{"compound": "FrPd2F5", "space_group": "Imma, #74", "method": "r2SCAN", "effective hole mass parallel to a [mₑ]": 0.54, "hole effective mass along c [mₑ]": 14, "m_h* along b [mₑ]": 22}
{"compound": "Rb4PdSi2O7", "space_group": "P-1, #2", "method": "r2SCAN", "hole mass along an axis tilted 2° from [111] [mₑ]": 3.5}
{"compound": "K2ErYTe4", "space_group": "P2/m, #10", "method": "r2SCAN+rVV10", "effective hole mass parallel to a [mₑ]": 0.37, "m_h* along b [mₑ]": 0.37, "effective hole mass along the ab-plane normal [mₑ]": 2.3}
{"compound": "KCdPdCl6", "space_group": "C2", "method": "r2SCAN+rVV10", "m_h* (12° from c) [mₑ]": 24}